4H-CSi (P63mc), Cu_Si, 4H polytype, charge +1, spin 1, on the hexagonal site of Si, about C1 symmetry, nucleus: Cu with 4 C at 2.00 to 2.02 Å, part of the defect, 2.01 Å from the atom with the most spin
functional: r²SCAN on HSE06 geometries
remark: transition-metal guests' couplings missed their lab check; the orbital term is left out, and may be large
⁶³Cu anisotropic HFCC T with A∥ = A_iso + 2T: -39.1 MHz

wurtzite ZnO (P63mc), Cu on Zn's site next to a vacancy of Zn, charge +1, spin 2, about C1 symmetry, nucleus: Cu with 4 O at 1.82 to 1.94 Å, part of the defect and with the most spin
functional: DD-PBE0 on HSE06 geometries
remark: transition-metal guests' couplings missed their lab check; the ground state is unsure; sensitive to the k-mesh; the orbital term is left out, and may be large
⁶³Cu anisotropic HFCC T with A∥ = A_iso + 2T: -18.7 MHz

Si, Cu_Si, charge -2, spin 1/2, about Cs symmetry, nucleus: Cu with 4 Si at 2.27 to 2.31 Å, part of the defect, 2.31 Å from the atom with the most spin
functional: HSE06
remark: transition-metal guests' couplings missed their lab check; the orbital term is left out, and may be large
⁶³Cu anisotropic HFCC T with A∥ = A_iso + 2T: 66.4 MHz

α-quartz SiO2 (P3221), C on Si's site next to interstitial Cu, charge 0, spin 1/2, about C2 symmetry, nucleus: Cu with 2 O at 1.78 Å and 1 C at 1.91 Å, part of the defect and with the most spin
functional: DD-PBE0 on HSE06 geometries
remark: transition-metal guests' couplings missed their lab check; the orbital term is left out, and may be large
⁶³Cu anisotropic HFCC T with A∥ = A_iso + 2T: -280 MHz